DFT (r2SCAN) gives the (101) surface of Mn4Al11 (P-1) a surface energy per unit area of 1.5 J/m2.
DFT (r2SCAN) gives BeZnSn₂As₄ (I-4, tetragonal) (temperature: 300) a c-axis lattice thermal conductivity at 300 K from the Boltzmann transport equation with r2SCAN of 16.57 W m-1 K-1.